First-principles data

a-Al$_{2}$O$_{3}$ slab with 7.2 surface OH per nm², reaction Mo(cht)(CO)3 → Mo(cht)(CO)2* + CO (Mo(cht)(CO)3 = tricarbonyl(cycloheptatriene)molybdenum) at a full inhibitor layer of ethanol (bound by EtOH + OH* → C2H5O* + H2O; 5.4 per nm²), less one molecule per cell,, at a gas pressure of 10 Pa, in a 1.11 nm² simulation cell by transition-state theory on HSE06-D3(BJ)//r²SCAN+rVV10 (remark: not checked against measurements; from a constrained structure, not a true saddle; one patch of a glass that a learned potential made; the slab has a lower form; with estimated vibrations) → lg(k/s⁻¹) for the reaction starting from the adsorbed state, 250 °C -19.3
a-SiO$_{2}$ slab with 4.1 surface OH per nm², reaction O-H* + MoF6 → O-MoF5* + HF at a full inhibitor layer of trimethoxy(propyl)silane (bound by Si(nPr)(OMe)3 + H* → SiC5H13O2* + CH4O; 2.8 per nm²), at a gas pressure of 10 Pa, in a 1.45 nm² simulation cell by transition-state theory on HSE06-D3(BJ)//r²SCAN+rVV10 (remark: not checked against measurements; one patch of a glass that a learned potential made; the slab has a lower form; with estimated vibrations) → lg(k/s⁻¹) for the reaction starting from the adsorbed state, 400 °C -6.6
Ru(0001) (clean surface), reaction Hf(NMe2)4 → C8H23HfN4* + H* (by C-H scission; Hf(NMe2)4 = tetrakis(dimethylamido)hafnium) at a full inhibitor layer of butylphosphonic acid (bound by BuPO3H2 → PC4H10O3* + ½ H2; 5.7 per nm²), less one molecule per cell,, at a gas pressure of 10 Pa, in a 1.57 nm² simulation cell by transition-state theory on optB88-vdW//r²SCAN+rVV10 (remark: not checked against measurements; from a constrained structure, not a true saddle; the reference layer relaxed to a lower form; with estimated vibrations) → lg(k/s⁻¹) for the reaction starting from the adsorbed state, 250 °C -33.6
amorphous Si3N4 with 4.3 NH2 and 4.3 NH per nm², reaction Ru(PhEt)(Et-chd) → Ru(PhEt)* + Et-chd (Ru(PhEt)(Et-chd) = (1-ethyl-1,4-cyclohexadiene)(ethylbenzene)ruthenium) at a full inhibitor layer of acetylacetone (enol) (bound by Hacac + NH2* → C5H7O2* + NH3; 3.4 per nm²), less one molecule per cell,, 1.16 nm² cell, gas at 10 Pa by transition-state theory on HSE06-D3(BJ)//r²SCAN+rVV10 (remark: not checked against measurements; from a constrained structure, not a true saddle; its edge-sharing tetrahedra may be unusually reactive; one patch of a glass that a learned potential made; the slab has a lower form; with estimated vibrations) → lg(k/s⁻¹) for the reaction starting from the adsorbed state, 250 °C 6.0
aminated monoclinic HfO2(001), with 3.8 bridging NH2 and 3.8 bridging OH per nm², reaction aniline → NHPh* + H* (by N-H scission), 1.06 nm² cell, gas at 10 Pa by transition-state theory on rev-vdW-DF2//r²SCAN+rVV10 (remark: this method missed its lab check on sticking probabilities; the slab has a lower form; with estimated vibrations) → lg(k/s⁻¹) for the reaction starting from the adsorbed state, 250 °C 6.5
Mo(110) (clean surface), reaction Ru(tmm)(CO)3 → C7H5O3Ru* + H* (by C-H scission; Ru(tmm)(CO)3 = tricarbonyl(trimethylenemethane)ruthenium) at a full inhibitor layer of butanethiol (bound by BuSH → C4H9S* + ½ H2; 5.9 per nm²), at a gas pressure of 10 Pa, in a 1.54 nm² simulation cell by transition-state theory on optB88-vdW//r²SCAN+rVV10 (remark: not checked against measurements; from a constrained structure, not a true saddle; the inhibitors move aside, over an unknown barrier; with estimated vibrations) → lg(k/s⁻¹) for the reaction starting from the adsorbed state, 250 °C -25.1
bare W(110), reaction AlMe2(OiPr) → AlMe(OiPr)* + Me* (AlMe2(OiPr) = isopropoxodimethylaluminium) at a full inhibitor layer of acetylacetone (enol) (bound by Hacac → C5H7O2* + ½ H2; 2.7 per nm²), 1.48 nm² cell, gas at 10 Pa by transition-state theory on rev-vdW-DF2//r²SCAN+rVV10 (remark: not checked against measurements; from a constrained structure, not a true saddle; with estimated vibrations) → lg(k/s⁻¹) for the reaction starting from the adsorbed state, 250 °C 0.4
Si(100)-(2×1):Cl with one Cl per dimer atom, reaction PH2(tBu) → PH(tBu)* + H* (opening one of the surface's Si-Si bonds; PH2(tBu) = (tert-butyl)phosphine), at a gas pressure of 10 Pa, in a 1.18 nm² simulation cell by transition-state theory on ωB97M-V//r²SCAN+rVV10 (remark: r2SCAN+rVV10 missed its lab check on sticking probabilities; with estimated vibrations) → lg(k/s⁻¹) for the reaction starting from the adsorbed state, 250 °C -5.4
clean (100)-oriented TiN surface, reaction [C5H7O2]* + Ru(EtCp)(dmpd) → dmpd* + [C5H7O2]Ru(EtCp)* (Ru(EtCp)(dmpd) = (2,4-dimethylpentadienyl)(ethylcyclopentadienyl)ruthenium) at a full inhibitor layer of acetylacetone (enol) (bound by Hacac → C5H7O2* + ½ H2; 3.4 per nm²), less one molecule per cell,, at a gas pressure of 10 Pa, in a 1.78 nm² simulation cell by transition-state theory on optB88-vdW//r²SCAN+rVV10 (remark: not checked against measurements; a structure isn't fully relaxed; from a constrained structure, not a true saddle; its electronic state is in doubt; with estimated vibrations) → lg(k/s⁻¹) for the reaction starting from the adsorbed state, 250 °C -36.7